DFT results

1. InGaZnO₄ in the amorphous phase, O atom (bonded to 3 In and 1 Zn; 2.73 Å from the defect) at an O vacancy holding one H (charge +1; as H on metal; the missing O was bonded to 3 In and 1 Ga; nearest metals In at 2.1 Å, In at 2.2 Å, Ga at 2.3 Å, In at 2.3 Å and Ga at 3.3 Å): r2SCAN (remark: not checked against measurements; a learned potential made the glass; without the cell's charged background, about 0.2 eV higher per unit of positive charge; with the core hole its sign may differ) initial-state O 1s core-level shift (CLS) from the mean O binding energy in the defect-free film 0.39 eV, initial-state O 1s core-level binding energy shift relative to the same atom in the defect-free structure 0.27 eV
2. amorphous SiO₂ surface with an OH density of 4.1 nm⁻², reaction [C2H3O2]* + Ru(EtCp)(NC4H4) → EtCp* + [C2H3O2]Ru(NC4H4) (Ru(EtCp)(NC4H4) = (ethylcyclopentadienyl)(pyrrolyl)ruthenium) at a full inhibitor layer of acetic acid (bound by AcOH + OH* → C2H3O2* + H2O; 3.4 per nm²), 1.45 nm² cell: r2SCAN+rVV10 (remark: not checked against measurements; one patch of a glass that a learned potential made; the by-product is still bonded; the slab has a lower form) reaction energy ΔEr from isolated reactants to the intermediate before by-product release 1.46 eV